Calculated properties

C dangling bond (backed by three Si, a C adatom over a second-layer C) with added F near the interface of SiO2 on the polar faces of 4H-SiC (model 2), in a-SiO2 0.4 Å from interface 1, the Si-face 4H-SiC(0001)/a-SiO2 interface
functional: HISS
remark: one site in one model; shallow levels aren't counted; a lower structure may be missing
thermodynamically stable charge state over the entire 4H-SiC band gap: 0.00 e